Simulation summary

Compound, Space group, Case, lab value, Functional, Remark, Result
(001)-oriented Th3Si4 surface, "Immm, No. 71", -, -, r²SCAN, -, workfunction 2.63 eV
zinc(II) selenide, "P-3m1, No. 164", wavelength: 589, "ZnSe (cubic, F-43m): electronic permittivity 5.9", HSE06 with independent particles, -, HSE06 absorption coefficient at 589 nm 0 per μm; independent-particle optical dielectric constant from the HSE06 band structure 4.18; Vd (HSE06 bands) 11.7
TlBiTiO4, "P2_1/c, No. 14", -, -, r²SCAN, -, density 8.11 g/cm³; energy relative to the most stable decomposition products 25 meV/atom; atomisation energy per atom 4.95 eV atom⁻¹
Tl3AsSe3, R3m, (0001) surface, -, r²SCAN+rVV10, -, E_surf 0.32 J/m²
RbScO2, "P6_3/mmc, No. 194", -, -, DD-r²SCANH with spin-orbit coupling, -, minimum direct energy gap less the fundamental gap with the dielectric-dependent hybrid DD-r²SCANH 0.51 eV
Pb3HgRu4O14, Pmna, -, -, r²SCAN, the magnetic order is undecided, largest atomic magnetic moment 1.11 μB; magnetic polarization J 0.01 T; abs((N_↑ − N_↓)/(N_↑ + N_↓)) at EF 7 %
thorium ditelluride, "P-3m1, No. 164", -, -, r²SCAN+U+rVV10, -, magnetic moment 0.00 μB/atom
LiPtSb2, "P-3m1, No. 164", -, -, r²SCAN, -, modulus of rigidity (G) 24 GPa; modulus of elasticity in tension 63 GPa
SrTe2O7, "P2_12_12_1, No. 19", -, -, r²SCAN, -, modulus of rigidity (G) 29 GPa; modulus of elasticity in tension 78 GPa
(112)-oriented bismuth oxytelluride surface, "I4/mmm, No. 139", -, -, r²SCAN+rVV10, -, IP 4.75 eV
thenardite-type cadmium orthosilicate, -, -, -, HSE06, -, calculated lowest direct bandgap 3.32 eV; calculated SOC-corrected band gap 3.21 eV
InAlP2, Pna21, (120) surface, -, r²SCAN, -, IP 5.67 eV